DFT results

compound & symmetry & functional & mean interband ε2 from 800 to 2500 nm \\
\hline
PaTcH5 (protactinium technetium hydride) & Immm & DFT-r2SCAN & 16 \\